formula	space group	functional	remark	result
ScV2Ru3	P4/mmm	r2SCAN meta-GGA	-	CIELAB lightness L* 85; a* -3; b* value 1; CIELAB chroma C* 3
Rb2Co3Se4	#69	r2SCAN+rVV10	-	EFG tensor eigenvalue Vzz for Rb -2.75 ×10²¹ V/m²; ηQ(Rb) 0.40; Rb NQCC (absolute value) 8.88 MHz; highest-frequency Rb NQR line 4.56 MHz; EFG tensor eigenvalue Vzz for Se -6.94 ×10²¹ V/m²; ηQ(Se) 0.10
Th2Ru2Tl	#65	r2SCAN meta-GGA	-	thallium 6s occupation number per atom 1.4; DOS-weighted average of E − EF over occupied Tl 6s states -6.88 eV; thallium 6p occupation number per atom 1.9; DOS-weighted average of E − EF over occupied Tl 6p states -1.87 eV
Zr3Rh2PtZn3	#189	r2SCAN meta-GGA	metallic, and in good metals electrons carry most of the heat	electronic thermal conductivity at 300 K from the Wiedemann–Franz law (PBEsol) 9.7 W m-1 K-1; B/G 3.67; longitudinal sound velocity 4.73 km s⁻¹; shear wave velocity 2.11 km s⁻¹; mean sound velocity vm 2.38 km s⁻¹; Debye temperature 276 K; κL,min 0.75 W m-1 K-1
Ba2Ga3Al5	P-4m2	r2SCAN meta-GGA	-	unscreened Drude plasma frequency ħω_p 3.61 eV; lowest bare plasma energy over all polarisations 1.85 eV; position of the lowest plasmon resonance 12.00 eV; solar absorptance at zero transmittance 40 %; daylight transmittance of a 10 nm film 13 %; hyperbolic spectral bandwidth Δ(ħω) 0.03 eV
Hf3Rh	#123	r2SCAN meta-GGA	-	mean Bader charge on hafnium atoms 0.61 e; mean Bader charge on rhodium atoms -1.71 e
RaHgO2	#166	r2SCAN+rVV10	-	volume per atom 25.2 Å³/atom
Cs2GeSe3	#12	r2SCAN+SOC	-	SOC-induced valence-band spin splitting 0.00 meV; valence-band spin-splitting strength αv 0.00 eV Å; spin splitting of the conduction band 0.00 meV; SOC-induced spin-splitting parameter α (conduction band) 0.00 eV Å
WFe5Ir6	#71	r2SCAN meta-GGA	-	tungsten 5d occupation number per atom 4.9; DOS-weighted average of E − EF over occupied W 5d states -3.77 eV; iron 3d occupation number per atom 6.5; DOS-weighted average of E − EF over occupied Fe 3d states -3.57 eV; iridium 5d occupation number per atom 8.0; DOS-weighted average of E − EF over occupied Ir 5d states -3.45 eV
Sc4InSiC2	#187	r2SCAN meta-GGA	-	dNN(Sc–C) 2.27 Å; dNN(Sc–Si) 2.92 Å; dNN(Sc–In) 3.27 Å
FrCdAuS2	Cmme	r2SCAN+rVV10	-	cadmium 4d occupation number per atom 10; occupied Cd 4d band center relative to the valence band maximum -8.00 eV; gold 5d occupation number per atom 9.6; occupied Au 5d band center relative to the valence band maximum -3.01 eV; sulfur 3p occupation number per atom 5.1; occupied S 3p band center relative to the valence band maximum -2.33 eV
La2Pt6Ge	C2/m	r2SCAN meta-GGA	-	DOS at EF with SOC 0.38 per eV per atom